Simulation summary

compound; system; functional; remark; result
Mo-site Co in free-standing 2H-MoTe2 single layer; -; HSE06 hybrid DFT; such sites, shapes and spins missed their lab check; "nearest-neighbour Co–Te distance in charge state +2 2.57 Å; Bader charge of Co for the defect in charge state +2 0.21 e; nearest-neighbour Co–Te distance in charge state +1 2.59 Å; Bader charge of Co for the defect in charge state +1 0.27 e; nearest-neighbour Co–Te distance in charge state -1 2.58 Å; Bader charge of Co for the defect in charge state -1 0.28 e"
zinc telluride; Co atom occupying a Zn lattice site; HSE06 hybrid DFT; -; "nearest-neighbour Co–Te distance, charge state 0 2.62 Å; off-center displacement of Co (charge state 0) 0.04 Å; nearest-neighbour Co–Te distance, charge state -1 2.57 Å; off-center displacement of Co (charge state -1) 0.12 Å"